Simulation summary

reaction Sc(Me-amd)3(g) + 3 AlH3(N(CH3)3)(g) → Al3Sc(s) + 3 N(CH3)3(g) + 3 CH3CHNCH3(g) + 3 HCN(g) + 6 H2(g), Me-amd: N,N'-dimethylacetamidinate | r2SCAN+rVV10//rev-vdW-DF2 (remark: this method missed its lab check, putting depositions too far uphill) | reaction free energy at 300 °C with each gas at 1 bar -0.51 eV